Simulation summary

r²SCAN run on LiMoC2 (R-3m, #166) finished: unit-cell parameter a = 3.090 Å, c-axis length = 15.32 Å, density = 4.990 g/cm3, mean nearest-neighbor separation = 2.151 Å, min. internuclear distance = 2.103 Å
PBE run on YbMg2SbBi (P3m1) finished: unit-cell parameter a = 4.724 Å
r²SCAN run on PbSnS2 (Amm2, #38) finished: unit-cell parameter a = 4.168 Å, cell parameter along the b axis = 4.131 Å, c-axis length = 11.85 Å, density = 6.347 g/cm3, mean nearest-neighbor separation = 2.632 Å, min. internuclear distance = 2.530 Å; vs experiment: PbSnS2 (teallite, Pnma): density 6.4 g/cm³
PBEsol run on rock-salt SiC, N atom occupying a C lattice site, sublattice concentration 1/27 finished: unit-cell parameter a = 4.037 Å, mean distance between the dopant and its 6 nearest neighbours = 2.056 Å, lattice volume change on a per-atom basis = 0.024 %
r²SCAN run on Li2VO2F (C2/m, #12) finished: unit-cell parameter a = 9.870 Å, cell parameter along the b axis = 2.776 Å, c-axis length = 8.187 Å, density = 3.873 g/cm3, mean nearest-neighbor separation = 1.984 Å, angle between the a and c axes of the conventional cell = 117.7 °
r²SCAN run on AuInSn2 (P-6m2, #187) finished: unit-cell parameter a = 4.413 Å, c-axis length = 12.33 Å
PBE+D3(BJ) run on InSbSTe2 (R3m, #160), As atom occupying a Te lattice site (6-fold site), sublattice concentration 1/14 finished: unit-cell parameter a = 4.201 Å, c-axis length = 27.15 Å, mean distance between the dopant and its 6 nearest neighbours = 2.914 Å, lattice volume change on a per-atom basis = -1.416 %
rev-vdW-DF2 run on Cr2SbBr2I (Pmm2) finished: unit-cell parameter a = 3.607 Å, cell parameter along the b axis = 5.672 Å, c-axis length = 7.786 Å, density = 5.342 g/cm3, mean nearest-neighbor separation = 2.589 Å, average spacing between neighboring layers = 7.786 Å
PBE run on Sc2InAl2N5 (R-3m, #166), Cd atom occupying an Al lattice site, sublattice concentration 1/8 finished: unit-cell parameter a = 3.133 Å, c-axis length = 38.32 Å, mean distance between the dopant and its 6 nearest neighbours = 2.283 Å, lattice volume change on a per-atom basis = 2.455 %
PBE run on chalcopyrite CuGaTe2 (I-42d, #122) finished: unit-cell parameter a = 6.093 Å, c-axis length = 12.16 Å, density = 5.715 g/cm3, mean nearest-neighbor separation = 2.615 Å, min. internuclear distance = 2.592 Å; vs experiment: a = 6 Å (chalcopyrite, 300 K), density 5.99 g/cm³ (chalcopyrite)
PBEsol run on KScO2 (R-3m) finished: unit-cell parameter a = 3.197 Å, c-axis length = 18.16 Å; vs experiment: a = 3.22, c = 18.3 Å (α-NaFeO2 type, powder)
r²SCAN run on Ti4Ge3Si5 (C2, #5), Sb atom occupying a Si lattice site (next to 3 Ge, 2 Si and 5 Ti), dopant: Sb, 6.67% finished: unit-cell parameter a = 4.913 Å, cell parameter along the b axis = 8.441 Å, c-axis length = 8.650 Å, mean distance between the dopant and its 10 nearest neighbours = 2.796 Å, lattice volume change on a per-atom basis = 1.962 %
r²SCAN run on LaNbO4 (I41/a), Ca substituting for La, 1 in 4 finished: unit-cell parameter a = 5.383 Å, c-axis length = 11.51 Å, mean distance between the dopant and its 8 nearest neighbours = 2.487 Å, lattice volume change on a per-atom basis = -1.544 %
LDA run on SiGe (P3m1), As substituting for Ge (site 2 of 6), 1 in 18 finished: unit-cell parameter a = 3.882 Å, c-axis length = 19.19 Å, mean distance between the dopant and its 4 nearest neighbours = 2.416 Å, lattice volume change on a per-atom basis = 0.224 %
PBE+D3(BJ) run on Mo4SSe7 (P3m1, #156), Te atom occupying a Se lattice site (site 4 of 7), sublattice concentration 1/21 finished: unit-cell parameter a = 3.269 Å, c-axis length = 25.41 Å, mean distance between the dopant and its 3 nearest neighbours = 2.697 Å, lattice volume change on a per-atom basis = 0.987 %
PBEsol run on PdNiSi2 (P4mm, #99) finished: unit-cell parameter a = 3.220 Å, c-axis length = 4.899 Å, density = 7.235 g/cm3, mean nearest-neighbor separation = 2.361 Å, min. internuclear distance = 2.311 Å
PBE run on K2TaNbO6 (Fm-3m, #225), Na atom occupying a K lattice site, sublattice concentration 1/6 finished: unit-cell parameter a = 8.038 Å, mean distance between the dopant and its 12 nearest neighbours = 2.826 Å, lattice volume change on a per-atom basis = -0.621 %
rev-vdW-DF2 run on SnPtS4 (P3m1, #156) finished: unit-cell parameter a = 3.622 Å, c-axis length = 11.14 Å
PBEsol run on MoWS2Se2, sheet finished: unit-cell parameter a = 3.207 Å, mean nearest-neighbor separation = 2.436 Å, geometric thickness (center to center of the outermost atoms) = 3.235 Å, average nearest-neighbor distance around W (CN = 6) = 2.459 Å, average nearest-neighbor distance around Mo (CN = 6) = 2.458 Å
PBE run on TiPdGe (P31m) finished: unit-cell parameter a = 6.654 Å, c-axis length = 3.726 Å
PBEsol run on SrGa2 (P6/mmm), Ta substituting for Sr, 1 in 8 finished: unit-cell parameter a = 4.434 Å, c-axis length = 4.005 Å, mean distance between the dopant and its 12 nearest neighbours = 3.035 Å, lattice volume change on a per-atom basis = -10.31 %
PBEsol run on TiMo (Pm-3m, #221), Mn atom occupying a Mo lattice site, sublattice concentration 1/16 finished: unit-cell parameter a = 3.117 Å, mean distance between the dopant and its 8 nearest neighbours = 2.652 Å, lattice volume change on a per-atom basis = -0.819 %
PBE+D3(BJ) run on Ta2ZnS4 (P-3m1), Ni substituting for Zn, 1 in 4 finished: unit-cell parameter a = 3.356 Å, c-axis length = 11.94 Å, mean distance between the dopant and its 6 nearest neighbours = 2.421 Å, lattice volume change on a per-atom basis = -1.268 %
PBE run on Nb3Te4 (P6_3/m, #176) finished: unit-cell parameter a = 10.82 Å, c-axis length = 3.657 Å, density = 7.067 g/cm3, mean nearest-neighbor separation = 2.819 Å, min. internuclear distance = 2.803 Å; vs experiment: a = 10.671, c = 3.647 Å
PBEsol run on KHgSb (P63/mmc), Se substituting for Sb, 25% Se finished: unit-cell parameter a = 4.821 Å, mean distance between the dopant and its 3 nearest neighbours = 2.783 Å, lattice volume change on a per-atom basis = -3.697 %
PBE run on Ga2AlN2P (P3m1, #156) finished: unit-cell parameter a = 3.398 Å, c-axis length = 16.91 Å
r²SCAN run on TaS2, Cl atom occupying a S lattice site in a sheet, sublattice concentration 1/24 finished: unit-cell parameter a = 3.404 Å, geometric thickness (center to center of the outermost atoms) = 3.293 Å, mean distance between the dopant and its 3 nearest neighbours = 2.734 Å, areal strain based on area per atom = 1.087 %
PBEsol run on NaLaScNbO6 (C2/m), Ba substituting for La, 1 in 4 finished: unit-cell parameter a = 7.925 Å, cell parameter along the b axis = 8.016 Å, c-axis length = 8.020 Å, mean distance between the dopant and its 8 nearest neighbours = 2.729 Å, lattice volume change on a per-atom basis = 1.132 %
PBE+D3(BJ) run on TiMoS4 (P-6m2, #187), vanadium atom occupying a Mo lattice site, sublattice concentration 1/4 finished: unit-cell parameter a = 3.226 Å, c-axis length = 11.71 Å, mean distance between the dopant and its 6 nearest neighbours = 2.363 Å, lattice volume change on a per-atom basis = -0.854 %
PBE+D3(BJ) run on TaSeTe (R3m, #160), Bi atom occupying a Se lattice site, dopant: Bi, 14.3% finished: unit-cell parameter a = 3.582 Å, c-axis length = 19.54 Å, mean distance between the dopant and its 3 nearest neighbours = 2.920 Å, lattice volume change on a per-atom basis = 3.227 %
PBEsol run on TaNbC (P3m1) finished: unit-cell parameter a = 3.103 Å, c-axis length = 4.937 Å, density = 11.54 g/cm3, mean nearest-neighbor separation = 2.178 Å, min. internuclear distance = 2.174 Å
PBEsol run on NaAlSi (P4/nmm, #129) finished: unit-cell parameter a = 4.104 Å, c-axis length = 7.295 Å, density = 2.110 g/cm3, mean nearest-neighbor separation = 2.744 Å, min. internuclear distance = 2.560 Å; vs experiment: a = 4.122, c = 7.363 Å (anti-PbFCl type, single crystal, single-crystal XRD)